{"compound": "BaYNO", "space_group": "Pca2₁", "system": "(110)-oriented surface, d_slab = 10.9 Å", "method": "HISS", "calculated minimum direct band gap [eV]": 2.038}
{"compound": "Cs₂PbF₆", "space_group": "P3̄m1", "method": "HISS+SOC", "calculated minimum direct band gap [eV]": 6.831}
{"compound": "In5GaSe3S3", "space_group": "Cm", "system": "sheet, 2 layers", "method": "r²SCAN+D3(BJ)", "calculated minimum direct band gap [eV]": 1.658}
{"compound": "ordered Mg₀.₄Cd₀.₆S₀.₄Se₀.₆", "space_group": "Cm", "system": "(010)-oriented surface, d_slab = 6.3 Å", "method": "HSE06 hybrid DFT", "calculated minimum direct band gap [eV]": 3.003}